When a C atom (in CH3AlClO3; bonded to 2 H, O and Al) of the adsorbed product of the step O-AlMeCl* + O3 → O-AlCl(CH2-OOOH)* (earlier: AlMe2Cl monomer binds at O-H and loses Me as CH4) on hydroxyl-covered (0001) face of alpha-Al2O3 bearing 15.3 bridged OH groups per square nanometre (adsorbed at an areal density of 0.73/nm²) is calculated with r2SCAN+rVV10 (remark: the product may have lower forms), the shortest bond length C-H is 1.09 Å, the longest bond length C-H is 1.10 Å, the bond length C-O is 1.48 Å, the bond length C-Al is 2.05 Å and the height above the adsorbate-free surface's top heavy atom is 2.6 Å.
When a C atom (bonded to 3 H and Zn, and to Hf of the surface) of intact adsorbed ZnMe2 on hydroxylated (-111) surface of monoclinic HfO2 with 2.3 terminal and 2.3 bridging OH groups per nm² (adsorbed at an areal density of 0.76/nm²) is calculated with r2SCAN+rVV10, the shortest bond length C-H is 1.09 Å, the longest bond length C-H is 1.10 Å, the bond length C-Zn is 2.04 Å, the bond length C-Hf (to the surface) is 2.58 Å and the height above the adsorbate-free surface's top heavy atom is 0.9 Å.
We ran r2SCAN+rVV10 on a C atom (in C2H6Al; bonded to 3 H and Al, and to Pd of the surface) of the adsorbed product of the step AlMe3 → AlMe2* + Me* on bare Pd(111) (coverage 0.95 per nm²) (remark: the product may have lower forms) and found that its shortest bond length C-H is 1.09 Å, its longest bond length C-H is 1.10 Å, its bond length C-Al is 2.33 Å, its bond length C-Pd (to the surface) is 2.13 Å and its height above the adsorbate-free surface's top heavy atom is 2.3 Å.
When a C atom (in C2H5Ga; bonded to 2 H, C and Ga) of the adsorbed product of the step O-H* + O-GaEt2* → (O)2GaEt* + C2H6 (earlier: GaEt3 binds at O-H and loses Et as C2H6) on hydroxylated β-Ga2O3(010) surface with 5.8 terminal and 5.8 bridging OH groups per nm² (adsorbed at an areal density of 0.73/nm²) is calculated with r2SCAN+rVV10 (remark: the product may have lower forms), the shortest bond length C-H is 1.09 Å, the longest bond length C-H is 1.10 Å, the bond length C-C is 1.53 Å, the bond length C-Ga is 1.96 Å and the height above the adsorbate-free surface's top heavy atom is 1.7 Å.
When a C atom (in C2H6N; bonded to 3 H and N; one of 2 alike) of the adsorbed product of the step ZrCp(NMe2)3 → Zr(C5H5)(NMe2)2* + NMe2* on bare Ge(100) slab with p(2×2) dimer buckling (adsorbed at an areal density of 0.78/nm²) is calculated with r2SCAN+rVV10 (remark: the product may have lower forms), the shortest bond length C-H is 1.09 Å, the longest bond length C-H is 1.11 Å, the bond length C-N is 1.45 Å and the height above the adsorbate-free surface's top heavy atom is 1.3 Å.
When a C atom (in C8H10O2Ru; bonded to 3 H and C; one of 2 alike) of the adsorbed product of the step Ru(dmbd)(CO)3 → Ru(dmbd)(CO)2* + CO* (dmbd = 2,3-dimethylbutadiene) on W(110) (clean surface) (adsorbed at an areal density of 0.88/nm²) is calculated with r2SCAN+rVV10 (remark: the product may have lower forms), the shortest bond length C-H is 1.09 Å, the longest bond length C-H is 1.10 Å, the bond length C-C is 1.50 Å and the height above the adsorbate-free surface's top heavy atom is 3.7 Å.
When a C atom (bonded to 3 H, and to 2 Co of the surface) of intact adsorbed AlMe2Cl on Co(0001) (clean surface) (adsorbed at an areal density of 1.19/nm²) is calculated with r2SCAN+rVV10 (remark: partly dissociated, with a bond stretched by over 18%; at best metastable, as a reacted form is lower), the shortest bond length C-H is 1.10 Å, the longest bond length C-H is 1.14 Å, the shortest bond length C-Co (to the surface) is 2.11 Å, the longest bond length C-Co (to the surface) is 2.30 Å and the height above the adsorbate-free surface's top heavy atom is 1.9 Å.
When a C atom (in C12H33N4Zr; bonded to 2 H, N and C; one of 4 alike) of reacted Zr(NEtMe)4 (turned into C12H33N4Zr (with H from the slab, on Ga and O)) on OH-terminated amorphous InGaZnO4 (6.9 OH nm⁻²) (adsorbed at an areal density of 0.43/nm²) is calculated with r2SCAN+rVV10 (remark: one small patch, and a learned potential made the glass; the surface is metastable, as it has a lower form; other products may be lower), the shortest bond length C-H is 1.09 Å, the longest bond length C-H is 1.11 Å, the bond length C-N is 1.45 Å, the bond length C-C is 1.53 Å and the height above the adsorbate-free surface's top heavy atom is 4.1 Å.
When a C atom (in CH3O; bonded to 3 H and O) of the adsorbed product of the step MeOH → OMe* + H* (MeOH dissociates at a bond to H) on pristine TiN (100) facet (adsorbed at an areal density of 0.86/nm²) is calculated with r2SCAN+rVV10 (remark: the program warned about the relaxation's electronic state; the product may have lower forms), the shortest bond length C-H is 1.09 Å, the longest bond length C-H is 1.10 Å, the bond length C-O is 1.39 Å and the height above the adsorbate-free surface's top heavy atom is 2.9 Å.
When a C atom (bonded to 3 H and C; 2.7 Å above the adsorbate-free surface's top heavy atom) of intact adsorbed W(NtBu)2(NMe2)2 on clean C54-TiSi2(001) slab (adsorbed at an areal density of 0.64/nm²) is calculated with r2SCAN+rVV10 (remark: the thin slab distorts; the surface is metastable, as it has a lower form; partly dissociated, with a bond stretched by over 18%; a bond of the surface opens), the shortest bond length C-H is 1.09 Å, the longest bond length C-H is 1.11 Å and the bond length C-C is 1.54 Å.